[DFT-r2SCAN] W₂Ta₅C₇ (R3̄m, rhombohedral), +1.5% (0001) biaxial strain: density of states within about 0.4 eV of the Fermi level = 0.352 states/eV per atom, energy relative to the unstrained cell = 9.458 meV/atom, mean in-plane stress, positive in tension = 9.052 GPa
[DFT-r2SCAN] MoWTe₄ (P2₁/m, monoclinic), +2.4% (001) biaxial strain: density of states within about 0.4 eV of the Fermi level = 0.323 states/eV per atom
[DFT-PBE] CuYLaO₄ (Aem2, orthorhombic), +2.4% (010) biaxial strain: density of states within about 0.4 eV of the Fermi level = 0.152 states/eV per atom, energy relative to the unstrained cell = 9.746 meV/atom, mean in-plane stress, positive in tension = 4.975 GPa
[rSCAN] ReMoW₂S₈ (P6̄m2, hexagonal): density of states within about 0.4 eV of the Fermi level = 0.291 states/eV per atom
[DFT-PBE] La2Ag3Au3Al4 (Amm2), on the lattice of La2Ag3Cu3Al4: density of states within about 0.4 eV of the Fermi level = 0.426 states/eV per atom
[DFT-PBEsol] Ti₄CN₃ (Pmmm, orthorhombic), P = 3 GPa: density of states within about 0.4 eV of the Fermi level = 0.353 states/eV per atom
[DFT-r2SCAN] TiZr₆N₇ (R3̄m, rhombohedral), (0001) in-plane biaxial strain of +1.5%, no out-of-plane cell relaxation: density of states within about 0.4 eV of the Fermi level = 0.337 states/eV per atom
[PBE+rVV10L] Fe2CoPt (Pmm2), -0.8% biaxial strain in the (001) plane: density of states within about 0.4 eV of the Fermi level = 0.742 states/eV per atom, spin polarisation near the Fermi level = -50.61 %, largest spin moment on one atom = 2.862 μB